Formula  Case  Method  Remark  Result
isolated slab with 6 metal-atom layers built from bulk non-polar Pbcn HfO2 in the (010) orientation  clean slab, indexed to a 4.9 × 5.7 × 5.2 Å bulk cell  PBEsol on r²SCAN+rVV10 geometries  not checked against measurements  surface energy (mean of both faces) 1.4 J/m²; energy relative to the bulk monoclinic (P21/c) phase 509.7 meV per cation; energy of the crystal that it was cut from relative to the bulk monoclinic (P21/c) phase 133.1 meV per cation; magnitude of the difference between its faces' vacuum levels 0.00 eV
freestanding (010)-oriented antipolar Pbca ZrO2 thin film with a thickness of 6 cation layers  planes indexed using lattice constants 10.1, 5.3, 5.1 Å, surface oxygen replaced by NH, 2 on each face of the 51 Å² cell  LDA on r²SCAN+rVV10 geometries  not checked against measurements  surface energy (mean of both faces, relative to the crystal and free NH3 and H2O at 0 K) 2.4 J/m²; energy relative to the bulk monoclinic (P21/c) phase and free NH3 and H2O at 0 K 669.7 meV per cation; energy of the crystal that it was cut from relative to the bulk monoclinic (P21/c) phase 26.4 meV per cation; energy change from the bare film (per O replaced by NH, taking up NH3 and giving off H2O, negative if favorable) 0.986 eV
isolated slab with 6 metal-atom layers built from bulk P42/nmc Hf0.5Zr0.5O2 in the (110) orientation  indexed on a 3.6 × 3.6 × 5.2 Å cell, Hf and Zr in alternate planes, in-plane lattice relaxed, with areas as cut, bare  HSE06 on r²SCAN+rVV10 geometries  not checked against measurements  surface energy (mean of both faces) 1.7 J/m²; energy relative to the bulk monoclinic (P21/c) phase 593.0 meV per cation; energy of the crystal that it was cut from relative to the bulk monoclinic (P21/c) phase 124.8 meV per cation; magnitude of the difference between its faces' vacuum levels 0.01 eV
free-standing TiO2(101) thin film (rutile, P42/mnm, 6 cation layers)  2×1 lateral supercell (A = 50 Å²), top and bottom surfaces each carrying 1 NH3  r²SCAN+rVV10  not checked against measurements  surface energy (mean of both faces, relative to the crystal and free NH3 at 0 K) 1.0 J/m²
freestanding (11-20)-oriented film of wurtzite ZnO (P63mc, 5 cation layers thick)  clean surface  HSE06 on r²SCAN+rVV10 geometries  not checked against measurements  surface energy (mean of both faces) 1.0 J/m²; energy relative to the bulk wurtzite (P63mc) phase 379.2 meV per cation; magnitude of the difference between its faces' vacuum levels 0.00 eV
free-standing θ-Al2O3(100) slab (C2/m) with 4 cation layers  clean slab, indexed to a 11.8 × 2.9 × 5.6 Å bulk cell  r²SCAN+rVV10  not checked against measurements  surface energy (mean of both faces) 1.0 J/m²; energy relative to the bulk α (corundum, R-3c) phase 329.4 meV per cation; energy of the crystal that it was cut from relative to the bulk α (corundum, R-3c) phase 76.9 meV per cation; magnitude of the difference between its faces' vacuum levels 0.00 eV
a free-standing (101) film of 6 cation layers cut from rutile (P42/mnm) SnO2  with 1 HF taken up on each face per 27 Å² cell  PBEsol on r²SCAN+rVV10 geometries  not checked against measurements  surface energy (mean of both faces, relative to the crystal and free HF at 0 K) 0.4 J/m²; energy relative to the bulk rutile (P42/mnm) phase and free HF at 0 K 105.2 meV per cation; energy change from the bare film (per HF taken up, negative if favorable) -2.010 eV